Task: estimate the r²SCAN result for an O atom (of a hydroxyl; neighbours Ga at 1.91 Å (which has 5 O), Zn at 2.15 Å (4 O); H at 0.977 Å; 0.98 Å from the defect) at interstitial H (charge -1; as a hydroxyl; nearest metals Ga at 2.4 Å, In at 2.5 Å, Ga at 2.7 Å, Zn at 2.7 Å and In at 2.7 Å) in amorphous oxide with a metal composition of In:Ga:Zn = 2:1:1 (remark: such values missed their lab check; a learned potential made the glass; metals trap two of the electrons, and in HSE06 such forms are almost never as stable as charge +1; includes a lasting rearrangement of the glass).
Answer: quadrupole coupling C_Q of ¹⁷O -5.39 MHz and field-gradient asymmetry η 0.70

Task: estimate the optB88-vdW//rev-vdW-DF2 result for the Si2H6* → 2 SiH3* reaction on silicon-terminated tetragonal MoSi2(112) precovered with 16.9 fluorine atoms per nm² (slab area 1.24 × 10⁻¹⁴ cm² per cell) (remark: the same calculation in rev-vdW-DF2 missed its lab check on clean surfaces' barriers; the layer has a lower arrangement that the search missed; the surface itself rearranges; the layer rearranges into a higher form than its reference, and a lower one may exist; may include a further rebuilding of the surface; only an estimate, as no saddle converged).
Answer: energy of the transition state relative to the gas-phase reactant 3.34 eV

Task: estimate the LAK + defect scattering theory result for interstitial O next to a vacancy of Al in Ru2Al3 (I4/mmm) (vacancy on the 2a Al site) (remark: not checked against measurements; only metastable, as the same atoms are lower as a pair).
Answer: residual resistivity in the dilute limit (averaged over directions) 55.3 μΩ cm per at.%

Q: What does PBEsol on HSE06 geometries give for Si on B's site next to a vacancy of B in BN (F-43m) (charge -1, spin 1/2, about Cs symmetry, nucleus: B with 4 N at 1.52 to 1.59 Å, 1.52 Å from the atom with the most spin)?
A: The isotropic ¹¹B hyperfine coupling a is -12.8 MHz, the axial ¹¹B hyperfine coupling b (A∥ = a + 2b) is 2.23 MHz, the quadrupole coupling eQVzz/h of ¹¹B is 0.51 MHz and the net spin on the atom (in its Voronoi cell) is -0.002 electrons.

Task: estimate the ωB97M-V/SMD//B3LYP-D4 result for the intermediate in the aqueous oxidation of the Si-Si bond of Si(OH)3-SiH2OH (a cluster model of silicon) by peracetic acid (3 further explicit waters, etchant at 1 mol/L, multistep oxidation; at this point: with the bond whole).
Answer: Si-Si Wiberg bond order (bond to the leaving group) 0.84, intrinsic atomic orbital charge on the central Si 1.49 e and intrinsic atomic orbital charge on the leaving Si 0.76 e

Q: What does HSE06 on r2SCAN+rVV10 geometries give for polar orthorhombic (Pca21) Hf0.5Zr0.5O2 with Sn on 6.25% of the cation sites ((001) film at 0% biaxial strain, one quasi-random Hf15Zr15Sn2O64 cell, uniform polarization reversal with the polar and spacer layers swapping roles)?
A: The computed band gap (at the transition state) is 5.67 eV.

Q: What does HSE06 on r2SCAN+rVV10 geometries give for the 180° domain wall on (010) in polar orthorhombic (Pca21) Zr0.821Ti0.179O2 (with the tetragonal pattern reversed and the polar layers in register, which is locally Pbca, one random arrangement of 168 sites) (remark: not checked against measurements)?
A: The wall energy is 40 mJ/m².

Task: estimate the HSE06 result for a Ti vacancy in anatase O2Ti (#141) (spin state with total moment 2 μB for defect charge 0 and 1 μB for defect charge -1, metastable form of the defect at charge 0) (remark: one charge is never the lowest (negative U); one vibration describes it poorly; such barriers missed their lab check, and real ones can be far lower).
Answer: classical capture barrier from the configuration-coordinate curves (electron capture at charge 0) 0.05 eV